Calculated properties

When CdInAlO4 (R3m) (-0.8% biaxial strain in the (11-20) plane) is calculated with GGA-PBEsol (remark: doubtful), the orientationally averaged effective hole mass (harmonic average) is 2.562 m₀. When Y3ScO6 (R3, rhombohedral) (biaxial ε∥ = -0.5%, (10-10) plane) is calculated with GGA-PBEsol, the cell parameter a is 5.658 Å, the length of lattice vector c is 14.61 Å, the ρ_calc is 5.038 g/cm³, the average nearest-neighbor distance ⟨dNN⟩ is 2.152 Å, the shortest O–neighbor distance in the first coordination shell is 2.086 Å and the longest O–neighbour distance in the first coordination sphere is 2.343 Å. When VPbS2 (P6_3/mmc, hexagonal) (biaxial ε∥ = -1%, (11-20) plane) is calculated with r²SCAN (remark: doubtful), the N(E) within ~0.2 eV of EF is 0.344 states/eV per atom. We ran PET-OMAD-S (machine-learned potential) on ordered Ta0.5Nb0.5GeSi (Cm, monoclinic) and found that its bulk modulus B0 is 154 GPa. When MnZnTe2 (P-4m2) is calculated with HSE, the total magnetic moment per atom is 0.00 μB/atom. When WZ InP is calculated with GGA-PBE, the lowest q = 0 optical phonon frequency ν_opt (minus sign if imaginary) is 51.96 cm⁻¹. When K6MnO4 (P6_3mc, hexagonal) is calculated with r²SCAN, the maximum atom-resolved spin moment is 3.766 μ_B. We ran GGA-PBE on K2TaNbO6 (R3m) (+2.25% biaxial strain in the (0001) plane, other dimensions held) and found that its conduction-band effective mass is 1.23 m₀. We ran r²SCAN on LaYSc8Ga2N12 (C2/m) and found that its avg. NN distance at the La site (6 neighbors) is 2.391 Å. When ordered Ta1.5Nb0.5O5 (Pm, monoclinic) is calculated with GGA-PBE, the conduction-band effective mass is 0.60 m₀. We ran GGA-PBEsol on InGa3Al2Sb6 (P3m1, trigonal) and found that its E_f is -0.10 eV per atom. We ran GGA-PBE on theta-TaN (biaxial ε∥ = +0.5%, (0001) plane) and found that its N(E) within ~0.2 eV of EF is 0.035 states/eV per atom, its elastic strain energy is 1.120 meV per atom and its average in-plane normal stress (+ tensile, − compressive) is 3.850 GPa.